- Sb₂O₂(SO₄) (P2₁2₁2): HSE06 calculated band gap 5.22 eV